Calculations on La$_4$RhPd [P4/mcc] with SevenNet-l3i5 (machine-learned potential) (remark: without LO-TO splitting) yield a highest phonon wavenumber at q = 0 (without LO–TO splitting) of 119 1/cm. With DFT-PBEsol, we obtain for Sc$_3$PtGa$_5$ [P-62m] (remark: without LO-TO splitting) a highest phonon wavenumber at q = 0 (without LO–TO splitting) of 250 1/cm.